Simulation summary

## zinc-blende ZnSe (F-43m), Ge on Zn's site, net spin 1 μB at charge +1 and 0 μB at charge 0
HISS results
mass-weighted displacement ΔQ between charge states +1 and 0: 3.04 amu^½ Å
maximum atomic displacement between charge states +1 and 0: 0.15 Å